monoclinic AlNbO4 [C2/m], Al vacancy
functional: HSE06
transition level above valence band (-2/-3): 2.09 eV
transition level below conduction band (-2/-3): 2.58 eV